First-principles data

aqueous-phase scission of the silicon–germanium bond in Si(OH)F2-GeH3 (a molecular model for SiGe) by the F⁻ ion (3 further explicit waters, etchant at 1 mol/L, associative path) was studied in PBE0-D3(BJ)/SMD//B3LYP-D4 (remark: this method missed its lab check), where its Gibbs energy of the reactant complex relative to the separated reactants (25 °C) equals 11.7 kJ/mol, its Gibbs energy of the first intermediate relative to the separated reactants (adduct, 25 °C) equals -6.3 kJ/mol, its Gibbs energy of the second transition state relative to the separated reactants (Si-Ge breaks, 25 °C) equals 44.3 kJ/mol, its Gibbs energy of the second intermediate relative to the separated reactants (with the bond broken and a new group on the center, 25 °C) equals 23.7 kJ/mol, its Gibbs energy of the third intermediate relative to the separated reactants (with the bond broken and a new group on the center, 25 °C) equals 33.7 kJ/mol and its Gibbs energy of the product complex relative to the separated reactants (25 °C) equals -88.7 kJ/mol.